Computed values

We ran transition-state theory on HSE06-D3(BJ)//r²SCAN+rVV10 on RuO4 adsorbed on a full inhibitor layer of acetic acid (bound by AcOH + OH* → C2H3O2* + H2O; 3.4 per nm²), less one molecule per cell, on OH-terminated amorphous SiO2 (4.1 OH nm⁻²) (slab cell with a surface area of 1.45 nm²) (remark: not checked against measurements; one patch of a glass that a learned potential made; the slab has a lower form; with estimated vibrations) and found that its Arrhenius E_des for intact molecular desorption at 250 °C is 0.43 eV, its log10 k_des (k_des in s⁻¹) for desorption of the intact molecule at 150 °C is 10.3, its log10 k_des (k_des in s⁻¹) for desorption of the intact molecule at 250 °C is 11.3 and its log10 k_des (k_des in s⁻¹) for desorption of the intact molecule at 350 °C is 11.9.

When randomly distributed Nb vacancies in niobium trialuminide (space group I4/mmm) (D0_22 phase, defects on 48% of Nb sites, or 12.0 per 100 total sites) is calculated with DFT-PBEsol (remark: a cell changed shape, which a film might not allow), the r.m.s. atomic displacement √⟨u²⟩ relative to the lattice sites is 0.16 angstrom and the largest principal strain against the perfect crystal at equal volume (in any cell, uncertain by up to 2 points) is 6.9 %.

We ran r²SCAN+rVV10 on (Mg, La) co-substituted perovskite SrHfO3 (1 Mg on Hf sites and 2 La on Sr sites per 8 formula units) (stress-free P1 cell, most stable ordering found, pseudocubic frame with a ≤ b ≤ c) (remark: not checked against measurements) and found that its unit-cell dimension a is 4.060 angstrom, its unit cell parameter b is 4.064 angstrom, its length of lattice vector c is 4.064 angstrom, its V/f.u. is 67.06 Å³, its average cation–anion–cation bond angle between linked octahedra is 155.5 degrees and its largest cell-angle deviation Δθ_max from 90° is 0.5 degrees.

We ran r²SCAN + T-matrix and Boltzmann transport on N at the Ge position in zinc-blende Ge0.5Si0.5 (ordered structure, charge state -1, off-center N, free-carrier scattering neglected, defect concentration 1 × 10²⁰ cm⁻³) (remark: this method missed its lab check on dopants that give free carriers; the real, disordered material conducts heat much less well; its structure depends on the supercell's size) and found that its average phonon-defect scattering rate at 0.5 THz due to the mass difference only is 0.0062 ns⁻¹, its average phonon-defect scattering rate at 1 THz due to the mass difference only is 0.098 ns⁻¹, its average phonon-defect scattering rate at 1.5 THz due to the mass difference only is 0.50 ns⁻¹, its average phonon-defect scattering rate at 2 THz due to the mass difference only is 1.7 ns⁻¹, its average phonon-defect scattering rate at 3 THz due to the mass difference only is 14 ns⁻¹ and its average phonon-defect scattering rate at 4 THz due to the mass difference only is 55 ns⁻¹.

When a Zn atom (neighbours O at 1.94, 2.00, 2.02 and 2.21 Å; H at 1.69 Å; nearest metal In at 2.91 Å; 1.69 Å from the defect) at interstitial H (charge 0; as H on metal; nearest metals Zn at 1.7 Å, In at 2.2 Å, Zn at 2.6 Å, Ga at 3.0 Å and Ga at 3.2 Å) in amorphous In-Ga-Zn-O (In:Ga:Zn = 5:1:3) is calculated with HSE06 on r²SCAN geometries (remark: a learned potential made the glass; the structure isn't a minimum in HSE06; the isotropic part lacks core polarization; this form is never the stable one in HSE06), the zinc-67 isotropic hyperfine constant is -44.6 MHz, the principal ⁶⁷Zn hyperfine coupling constant of smallest magnitude is -23.4 MHz, the intermediate-magnitude principal value of the ⁶⁷Zn hyperfine tensor is -49.5 MHz and the zinc-67 principal hyperfine parameter A of largest magnitude is -60.9 MHz.

When the band of the antisymmetric deformation of SiH3 bonded to Si (4 modes per cell) at the reacting site after the step Si2H6(g) → SiH3* + SiH3* (at the two atoms of one dimer (bare Si and bare Si)) on H/Si(001)-(2×1) (fully covered apart from the reacting sites) (A_cell = 2.4 nm²) is calculated with rev-vdW-DF2 (remark: not checked against measurements; the product may have lower forms), the infrared band strength per cell for out-of-plane polarisation is 4.9 km/mol.

When α-Al2O3(0001) (initially bare) at a coverage of 10.2 HCl/nm² (A = 1.37 nm² per surface cell) is calculated with r²SCAN+rVV10 (remark: a rebuilt layer, which a real surface needn't reach), the pre-modification mean Bader charge of surface Al that becomes bonded to 1 added Cl is 2.55 e, the avg. Bader partial charge, surface Al carrying 1 added Cl, after modification is 2.56 e, the ⟨d(Al–O)⟩ of the intact back bonds before modification for surface Al bonded to 1 of the added Cl atoms is 1.687 angstrom and the mean Al–O back-bond length after modification, intact back bonds of surface Al bonded to 1 added Cl is 1.764 angstrom.

We ran DFT (r2SCAN) on interfacial Co at coincident Mo(001)/TiN(001) (one solute per 0.79 nm² of interface, lattice-matched at 8:9 surface cells with a 45° twist, mismatch strain of -0.7% and -0.7% taken up by TiN) (remark: not checked against measurements; an idealized interface, with no sites tried inside the TiN) and found that its solute free-surface segregation energy, TiN fracture surface vs bulk Mo substitutional site (negative if favourable) is 1.86 eV.

We ran RPBE ΔSCF on r²SCAN+rVV10 geometries on a C atom (bonded to 2 O, and to Ni of the surface) of intact adsorbed CO2 on pristine NiAl (110) facet (adsorbate coverage of 1.08 per nm²) (remark: its lab check passed, but had no case like this; at best metastable, as a reacted form is lower) and found that its C 1s core-electron binding energy (CEBE) from EF on a scale anchored to one measured line is 286.57 eV.

We ran DFT-PBEsol on Al0.67Sc0.33N (wurtzite), Zn content 2.08% and Hf content 2.08% of cation sites (zero stress, one Al30Sc16HfZnN48 special quasirandom structure (SQS), single-domain) (remark: not checked against measurements) and found that its piezoelectric constant e33 is 2.81 C/m², its piezoelectric constant e31 is -0.77 C/m², its piezoelectric constant e15 is -0.24 C/m² and its substrate-clamped piezoelectric coefficient (e31,f) is -2.87 C/m².

When CHCCCHCC/Ru(10-11) is calculated with RPBE//rev-vdW-DF2 (remark: the same calculation in rev-vdW-DF2 missed its lab check), the ΔEf [CH4(g)/H2(g) reference] is 7.92 eV.

We ran r²SCAN on HSE06 geometries on an oxygen divacancy in ordered Hf0.5Zr0.5O2 (space group Pc) (polar orthorhombic phase, Hf and Zr in alternate (001) planes, charge -1, spin 1/2, on the O site with 2 Hf and 2 Zr at a mean 2.19 Å and the O site with 2 Hf and 2 Zr at a mean 2.19 Å, about C1 symmetry, nucleus: Hf with 5 O at 2.03 to 2.21 Å, 3.31 Å from the atom with the most spin) (remark: hardly checked against measurements for such a metal; this charge is never the stable one; the isotropic part lacks core polarization) and found that its isotropic component of the ¹⁷⁷Hf hyperfine tensor is 64.2 MHz and its axial hyperfine constant b of hafnium-177 with A∥ = a + 2b is 5.12 MHz.

When Cu2Mg Laves phase (r²SCAN geometry) is calculated with LAK, the ρλ at constant λ is 7.81 ×10⁻¹⁶ Ω m².

When Ti-substituted Pca2₁ ZrO2, 6.25% of cation sites ((111) film, in-plane biaxial strain -3%, a single quasi-random Zr30Ti2O64 configuration) is calculated with r²SCAN+rVV10, the effective CN of Ti is 6.2, the mean bond distance of Ti to its bonded neighbours is 2.012 angstrom, the effective CN of Zr is 6.7, the mean bond distance of Zr to its bonded neighbours is 2.122 angstrom, the effective CN of O is 3.4 and the mean bond distance of O to its bonded neighbours is 2.112 angstrom.

When calcium and titanium co-doped zinc blende GaN, 25 at.% Ca and 25 at.% Ti on the cation sublattice (fully relaxed, single Ga24Ca12Ti12N48 SQS) is calculated with DFT (LDA) (remark: the same calculation in HSE06 missed its lab check), the theoretical energy band gap (counting any defect levels) is 1.1 eV.

We ran B2GP-PLYP-D3(BJ)//ωB97X-D3(BJ) on the gas-phase dissociative electron attachment e⁻ + Cu(NHMe) → Cu⁻ + NHMe (remark: not checked against measurements) and found that its thermodynamic energy threshold E_thr at 0 K is 1.11 eV.

We ran PBE0-D3(BJ)//ωB97X-D3(BJ) on the gas-phase dissociation GaH3(PMe3) → GaH2(PMe3) + H (remark: not checked against measurements) and found that its bond dissociation energy at 0 K is 3.30 eV.

When the gas-phase dissociative ionization e⁻ + ZnMe(OiPr) → Zn(OiPr)⁺ + CH3 + 2 e⁻ is calculated with r²SCAN-D4//ωB97X-D3(BJ) (remark: not checked against measurements), the thermodynamic energy threshold E_thr at 0 K is 11.09 eV.

We ran PBE0-D3(BJ)//ωB97X-D3(BJ) on the gas-phase dissociative ionization e⁻ + PGMEA → CH3CHOC(O)CH3⁺ + CH2OMe + 2 e⁻ (parent molecule: 1-methoxy-2-propyl acetate) and found that its thermodynamic energy threshold E_thr at 0 K is 10.12 eV.

We ran r²SCAN+rVV10 on Si-substituted Hf0.5Zr0.5O2 (monoclinic, P21/c) with a Si cation fraction of 6.25% (Hf15Zr15Si2O64 SQS supercell, one configuration, matched to the polar phase's (111) plane at +2% biaxial strain, own lowest-energy orientation) and found that its effective CN of Si is 4.8, its mean bond distance of Si to its bonded neighbours is 1.758 angstrom, its effective CN of Hf is 6.6, its mean bond distance of Hf to its bonded neighbours is 2.125 angstrom, its effective CN of Zr is 6.6 and its mean bond distance of Zr to its bonded neighbours is 2.132 angstrom.

We ran DFT (r2SCAN) on an O atom (bonded to 1 In and 3 Zn; 3.07 Å from the defect) at an O vacancy holding one H (charge -1; as H on metal; the missing O was bonded to 1 In, 1 Ga and 2 Zn; nearest metals Ga at 1.5 Å, In at 1.9 Å, Zn at 2.2 Å, In at 3.0 Å and In at 3.6 Å) in amorphous In-Ga-Zn-O (In:Ga:Zn = 2:1:2) (remark: not checked against measurements; a learned potential made the glass; metals trap two of the electrons, and in HSE06 such forms are almost never as stable as charge +1; without the cell's charged background, about 0.2 eV higher per unit of positive charge; with the core hole its sign may differ) and found that its initial-state ΔBE(O 1s) vs. the O mean in the defect-free film is 0.09 eV and its defect-induced initial-state shift in the O 1s binding energy of the same atom is -0.08 eV.

We ran HSE06 on r²SCAN+rVV10 geometries on (Nd, F) co-doped anatase TiO2 (1 Nd_Ti + 1 F_O in 8 f.u.) (space group Cm, lowest-energy configuration sampled, fully relaxed at zero pressure) (remark: not checked against measurements; its symmetry isn't settled; 4f levels left out) and found that its theoretical energy band gap is 3.7 eV.

When an O atom (bonded to 3 In and 1 Ga at 1.92 to 2.32 Å) in amorphous In-Ga-Zn-O (In:Ga:Zn = 3:2:1) (quenched structure 1, no defects) is calculated with r²SCAN with semicore states (remark: such values missed their lab check; a learned potential made the glass), the nuclear quadrupole coupling constant C_Q of ¹⁷O is -1.71 MHz.

When acid-promoted hydrolysis of the Ge–N linkage in Ge(OH)3-NH2, a molecular model of surface-oxidised germanium nitride, by H3O⁺ in the aqueous phase (associative pathway, 3 additional explicit waters, etchant concentration 1 mol/L) is calculated with B3LYP-D4/C-PCM (remark: this method missed its lab check), the ΔG at 25 °C from the lower to the upper of the two points defining the ωB97M-V barrier is 41.5 kJ mol⁻¹.

We ran RPBE on Cl_Sc substitutional defect at the coincidence-site interface of Al3Sc(111) and Ta-terminated WC-structured TaN(0001) (one solute per 0.87 nm² of interface, lattice-matched at 1:4 surface cells with a 0° twist, mismatch strain of -1.6% and -1.6% taken up by TaN) (remark: the same calculation in r2SCAN missed its lab check; an idealized interface, with no sites tried inside the TaN; the conductor would break within itself first) and found that its change in ideal work of separation per segregant atom, Rice-Wang thermodynamic model, segregant on the TaN fracture surface (negative if embrittling) is -2.83 eV.

When gaseous InMe2(NHMe) (name: dimethyl(methylamido)indium) is calculated with B2GP-PLYP-D3(BJ)//ωB97X-D3(BJ) (remark: not checked against measurements), the first vertical ionization energy is 7.97 eV, the adiabatic IE is 7.35 eV, the electron affinity E(optimized neutral) − E(optimized anion) is 0.18 eV and the vertical electron detachment energy of the anion is 0.91 eV.

When CH2 on the hydroxylated (-111) facet of monoclinic-phase HfO2 bearing both terminal (2.3 nm⁻²) and bridging (2.3 nm⁻²) OH (coverage 0.76 per nm², reacted: CH3 (with H from the surface, on O)) is calculated with RPBE-D3//r²SCAN+rVV10 (remark: not checked against measurements; other products may be lower), the reactive chemisorption energy, gas-phase reference (negative = exothermic) is -3.85 eV.

When interstitial O in zinc-blende boron monoarsenide (uncharged) is calculated with DFT-PBEsol (remark: from a small supercell, whose images affect the defect strongly; rough, as an atom is too loosely held to be harmonic), the on-site IFC of O (softest axis) is 1.3 eV/Å², the O self-force constant in the principal direction of intermediate stiffness is 10.4 eV/Å² and the largest eigenvalue of the on-site force-constant matrix of O is 57.0 eV/Å².

When the etch step HCl(g) → Cl (on 1 Zr) + H (on 1 O) (HCl splitting its H-Cl bond, starting over Zr and O) on clean m-ZrO2(-111) (A = 1.33 nm² per surface cell) is calculated with RPBE//r²SCAN+rVV10 (remark: not checked against measurements), the energy of the product relative to the separated reactants is -1.21 eV.

When the nitrogen-on-oxygen substitutional defect in InGaZnO4 (amorphous, low density, 4.75 g/cm³) (O site with Ga–O = 1.82 Å and In–O = 2.06, 2.11 Å before defect formation, EF = E_CBM, chemical potentials from ½N2 and ½O2) is calculated with HSE06 (relaxed in HSE06) (remark: a learned potential made the glass; not checked against measurements, and a related check on crystals missed; one site in one model), the energy required to form the defect in charge state +1 is 5.74 eV, the energy required to form the defect in charge state 0 is 4.80 eV and the energy required to form the defect in charge state -1 is 4.34 eV.

When Ru/Si-terminated RuSi(110) (CsCl structure) with one Si atom at a depth of 2.1 Å replaced by Ta is calculated with rev-vdW-DF2, the vertical offset of Ta above the highest atoms of the clean substrate is -2.05 angstrom, the Ta offset from the lattice site is 0.06 angstrom, the nearest-neighbor Ta–Ru distance is 2.52 angstrom, the nearest-neighbor Ta–Si distance is 2.92 angstrom, the Bader effective charge of Ta is 1.36 e and the largest atomic displacement in the host lattice is 0.14 angstrom.

We ran r²SCAN ΔSCF on r²SCAN+rVV10 geometries on a surface Ni atom (bonded to 4 Si, and to Cl of the adsorbate; 0.1 Å above the adsorbate-free surface's top heavy atom) beside reacted BCl3 (split into BCl2 (on Ni and Si) and Cl (on Si)) on clean (010) face of orthorhombic NiSi (Pnma, shortest axis b) (adsorbate coverage of 0.89 per nm²) (remark: its lab check passed, but had no case like this; the thin slab distorts; the surface is metastable, as it has a lower form; other products may be lower) and found that its Ni 2p3/2 binding energy shift relative to the substrate peak is -0.98 eV, its Ni 2p3/2 BE shift from the substrate line (initial-state part only) is -0.88 eV and its final-state (screening) contribution to the Ni 2p3/2 binding energy shift from the substrate line is -0.10 eV.